Simulation summary

Task: estimate the DFT-HSE06 result for Sr2La3Nb3O14 (C2).
Answer: net magnetization 0.00 μB/atom

Q: What does DFT-HSE06 give for SnAs₂ (#55)?
A: The net magnetization is 0.00 μB/atom.

Q: What does DFT-HSE06 give for PbZnRbCs (#62)?
A: The net magnetization is 0.00 μB/atom.

Q: What does DFT-r2SCAN give for CoGa2 (P4/mmm) (remark: the magnetic order is undecided)?
A: The net magnetization is 0.05 μB/atom.

Q: What does r2SCAN+U give for V₃Al₂FeO₁₂ (#12)?
A: The net magnetization is 0.00 μB/atom.

Q: What does r2SCAN+U give for VRhO₄ (#74)?
A: The net magnetization is 0.00 μB/atom.

Q: What does DFT-r2SCAN give for V₄ThO₁₂ (#60)?
A: The net magnetization is 0.00 μB/atom.

Q: What does DFT-r2SCAN give for Sr2CeO4 (Pbam)?
A: The net magnetization is 0.00 μB/atom.

Q: What does r2SCAN+rVV10 give for Li7MgTe2 (R3m)?
A: The net magnetization is 0.00 μB/atom.

Task: estimate the r2SCAN+rVV10 result for As₂Se₅ (#9).
Answer: net magnetization 0.00 μB/atom

Q: What does DFT-HSE06 give for LiNbO3-type TiZnO₃?
A: The net magnetization is 0.00 μB/atom.

Q: What does DFT-r2SCAN give for SnHfAl₁₅La₁₅O₄₈ (#146)?
A: The net magnetization is 0.00 μB/atom.

Task: estimate the r2SCAN+rVV10 result for Mg₄ThAs₄ (#166).
Answer: net magnetization 0.00 μB/atom

Q: What does DFT-r2SCAN give for Sn₃MoTa₆Hf₂ (#66)?
A: The net magnetization is 0.00 μB/atom.

Task: estimate the DFT-r2SCAN result for HgTiO3 (R3c).
Answer: net magnetization 0.00 μB/atom

Q: What does DFT-r2SCAN give for MgSc₂B₆ (#65)?
A: The net magnetization is 0.00 μB/atom.

Q: What does r2SCAN+rVV10 give for GaAs₅ (#33)?
A: The net magnetization is 0.00 μB/atom.

Task: estimate the rev-vdW-DF2 result for LuTe₂ (#164).
Answer: net magnetization 0.00 μB/atom

Task: estimate the vdW-DF3-opt2 result for Sn₂PbAs₂ (#166).
Answer: net magnetization 0.00 μB/atom

Task: estimate the DFT-r2SCAN result for Mn₂TaB₄ (#71).
Answer: net magnetization 0.67 μB/atom

Q: What does DFT-r2SCAN give for La17Sc15O48 (P-1)?
A: The net magnetization is 0.00 μB/atom.

Q: What does r2SCANh give for SrTaO2N (Cc)?
A: The net magnetization is 0.00 μB/atom.

Q: What does HSEsol give for CdZnSiAs2S (Cmc21)?
A: The net magnetization is 0.00 μB/atom.

Task: estimate the DFT-r2SCAN result for GaMgF₃ (#160).
Answer: net magnetization 0.00 μB/atom

Q: What does r2SCAN+rVV10 give for BiBeCs₄Sb (#160)?
A: The net magnetization is 0.00 μB/atom.

Q: What does r2SCAN+D4 give for HgS (P63/mmc)?
A: The net magnetization is 0.00 μB/atom.

Task: estimate the vdW-DF-cx result for GeSeS (#105).
Answer: net magnetization 0.00 μB/atom

Q: What does DFT-r2SCAN give for InNaTe₂ (#166)?
A: The net magnetization is 0.00 μB/atom.

Task: estimate the DFT-r2SCAN result for SnHgEr (#186) (remark: 4f moments left out).
Answer: net magnetization 0.00 μB/atom

Task: estimate the DFT-r2SCAN result for AlGaCu₂S₄ (#82).
Answer: net magnetization 0.00 μB/atom

Q: What does r2SCAN+U give for K2Ti4O9 (P21/m)?
A: The net magnetization is 0.00 μB/atom.

Q: What does r2SCAN+rVV10 give for CrSiS3 (P-1)?
A: The net magnetization is 0.00 μB/atom.